Calculated properties

Formula  Symmetry  System  Theory  Mean separation ⟨d⟩ between lithium and its 4 closest neighbors [Å]
LiCuSiS3  P1  2 + 2 superlattice  PBEsol  2.375